formula, symmetry, case, functional, remark, result
InFe4Ti, F-43m, "(111) biaxial strain, ε = +1.6%", WC, doubtful, density of states within about 0.2 eV of the Fermi level 0.651 states/eV per atom; spin polarisation near the Fermi level 12.40 %; largest spin moment on one atom 1.829 μB
Mg2Zn2S3Se, Cmm2, -, MACE-MPA-0 (machine-learned potential), -, bulk modulus 60 GPa